monoclinic cobalt monogermanide (110) (t_film = 7.1 Å) was studied in r2SCAN meta-GGA (remark: doubtful: it includes the strain energy of another functional's geometry), where its γ_surf equals 1.66 J/m2.

ordered Hf0.5Zr0.5O2 (001) (space group P21/m) (t_film = 21.4 Å) was studied in revPBE (remark: doubtful: it includes the strain energy of another functional's geometry), where its γ_surf equals 1.32 J/m2.

ordered Sc0.5Al0.5N (010) (space group C2/m) (t_film = 6.0 Å) was studied in GGA-PBEsol, where its γ_surf equals 2.71 J/m2.

The (111) surface of Ca2OsH6 (space group Fm-3m) (8.3 Å film) was studied in PET-MAD-S 1.6 (machine-learned potential), where its γ_surf equals 0.64 J/m2.

Within SevenNet-0 (machine-learned potential), ZnNiMn2 (110) (space group P4/mmm) (t_film = 6.1 Å) is found to have a γ_surf of 1.42 J/m2.

ordered W0.5Mo0.5Si2 (110) (space group Cmme) (t_film = 7.8 Å) was studied in PET-OMat-S (machine-learned potential), where its γ_surf equals 2.43 J/m2.

The (010) surface of cotunnite (PbCl2) (space group Pnma) (6.7 Å film) was studied in GGA-PBEsol, where its γ_surf equals 0.18 J/m2.

orthorhombic strontium hafnate (100) (space group Pnma) (t_film = 8.7 Å) was studied in r2SCAN meta-GGA, where its γ_surf equals 1.46 J/m2.

CuCoFe2 (110) (space group Pmmm) (t_film = 4.2 Å) was studied in GGA-PBE, where its γ_surf equals 1.91 J/m2.

TiZrSr2O6 (100) (space group I4/m) (t_film = 8.4 Å) was studied in PET-MAD-S 1.6 (machine-learned potential), where its γ_surf equals 1.25 J/m2.

Within GGA-PBE, the (110) surface of AlN (space group F-43m) (14.0 Å film) is found to have a γ_surf of 2.22 J/m2.

Within PET-OMat-S (machine-learned potential), the (10-10) surface of hexagonal NiSe (space group P63/mmc) (12.7 Å film) is found to have a γ_surf of 0.45 J/m2.

Within PET-MAD-S 1.6 (machine-learned potential), Bi3La (111) (space group Pm-3m) (t_film = 5.8 Å) is found to have a γ_surf of 0.44 J/m2.

barium metatantalate (100) (space group Pbam) (t_film = 12.2 Å) was studied in GGA-PBE (remark: doubtful: it includes the strain energy of another functional's geometry), where its γ_surf equals 0.73 J/m2.

Within GGA-PBE, the (100) surface of CdHfAs2O8 (space group I-4m2) (6.9 Å film) (remark: doubtful: it includes the strain energy of another functional's geometry) is found to have a γ_surf of 0.37 J/m2.

The (110) surface of B2 NiAl (space group Pm-3m) (8.2 Å film) was studied in PET-MAD-S 1.6 (machine-learned potential), where its γ_surf equals 1.63 J/m2.